Computed values

Calculations on Y6Te2S (C2/m) with r2SCAN+rVV10 yield a states at the Fermi level of 0.75 per eV per atom. Calculations on K2Li12Te7 (P-3) with r²SCAN yield a distance to the next valence band of 0.43 eV.